Computed values

Calculations on the Mn-Fe-Pd-Pt compound MnFePdPt (Pmm2) (in the unit cell of MnFePdNi) with WC yield a density of states within about 0.2 eV of the Fermi level of 1.132 states/eV per atom, a mean Fermi velocity of 2.726 10⁵ m/s, a spin polarisation near the Fermi level of 4.68 % and a largest spin moment on one atom of 3.095 μB. With r²SCAN+rVV10, we obtain for WReS<sub>2</sub>Se<sub>2</sub> (P-6m2) (+2.25% equibiaxial strain in (0001), other strain components zero) a density of states within about 0.2 eV of the Fermi level of 0.612 states/eV per atom, an energy relative to the unstrained cell of 10.48 meV/atom and a mean in-plane stress, positive in tension of 3.391 GPa. With DFT (PBE), we obtain for HfWN<sub>2</sub> (hafnium tungsten nitride) (P-3m1) (+1% equibiaxial strain in (10-10), other strain components zero) a density of states within about 0.2 eV of the Fermi level of 0.215 states/eV per atom and a mean Fermi velocity of 4.146 10⁵ m/s. With PBEsol+SOC, we obtain for SrCa (P4/mmm) a density of states within about 0.2 eV of the Fermi level of 1.242 states/eV per atom and a mean Fermi velocity of 2.815 10⁵ m/s. With DFT-LDA, we obtain for Sr<sub>2</sub>RuTaO<sub>6</sub> (strontium ruthenium tantalum oxide) (P4/mmm) (+2.25% strain along [110], no Poisson relaxation) a density of states within about 0.2 eV of the Fermi level of 0.353 states/eV per atom, a spin polarisation near the Fermi level of -16.43 % and a largest spin moment on one atom of 0.639 μB. Calculations on SnH (tin hydride) (P4<sub>2</sub>/mmc) with DFT (PBE) yield a density of states within about 0.2 eV of the Fermi level of 0.315 states/eV per atom and a mean Fermi velocity of 10.38 10⁵ m/s. Calculations on TaMoS<sub>2</sub>Te<sub>2</sub> (P3m1) (+2.4% (0001) biaxial strain) with DFT (r2SCAN) yield a density of states within about 0.2 eV of the Fermi level of 0.515 states/eV per atom. Calculations on the Mg-Zn compound Mg<sub>2</sub>Zn (I4/mmm) with DFT (PBE) yield a density of states within about 0.2 eV of the Fermi level of 0.328 states/eV per atom and a mean Fermi velocity of 11.65 10⁵ m/s. With r²SCAN+rVV10, we obtain for NaTiO<sub>3</sub> (sodium titanium oxide) (P4mm) a density of states within about 0.2 eV of the Fermi level of 0.602 states/eV per atom. Calculations on PdRuGe (palladium ruthenium germanide) (P6<sub>3</sub>/mmc) with DFT-LDA yield a density of states within about 0.2 eV of the Fermi level of 0.784 states/eV per atom. With PBE+D3(BJ), we obtain for TaSe<sub>2</sub> (tantalum selenide) (P6<sub>3</sub>/mmc) (+1.5% equibiaxial strain in (0001), other strain components zero) a density of states within about 0.2 eV of the Fermi level of 0.824 states/eV per atom. With revTPSS, we obtain for Cu2ZrPd (P4/mmm) a density of states within about 0.2 eV of the Fermi level of 0.802 states/eV per atom and a mean Fermi velocity of 3.548 10⁵ m/s. With LAK, we obtain for Zr<sub>3</sub>TiN<sub>4</sub> (zirconium titanium nitride) (P4/mmm) (+1.5% equibiaxial strain in (001), other strain components zero) a density of states within about 0.2 eV of the Fermi level of 0.382 states/eV per atom. With r²SCAN+rVV10, we obtain for the Ir-Cu compound IrCu (P4/mmm) (in the unit cell of AlCu) a density of states within about 0.2 eV of the Fermi level of 0.855 states/eV per atom, a mean Fermi velocity of 4.687 10⁵ m/s, a spin polarisation near the Fermi level of -18.54 % and a largest spin moment on one atom of 0.770 μB. Calculations on TiWCu3Ni3 (Pmm2) with DFT-LDA yield a density of states within about 0.2 eV of the Fermi level of 0.861 states/eV per atom. With DFT (PBEsol), we obtain for the Ir-Co compound IrCo (P6<sub>3</sub>/mmc) (+3.6% (0001) biaxial strain) (remark: not the ground state) a density of states within about 0.2 eV of the Fermi level of 1.468 states/eV per atom, a mean Fermi velocity of 2.868 10⁵ m/s, a spin polarisation near the Fermi level of -22.97 % and a largest spin moment on one atom of 1.852 μB.